First-principles data

[HSE06] AlZr3N (Cmcm, no. 63), ε = +3% along [001], all other strain components zero: theoretical VBM–CBM gap = 0.00 eV